Zr2GeSi in P-6m2, no spin
functional: r2SCAN meta-GGA
cell volume per atom: 21.9 Å³ per atom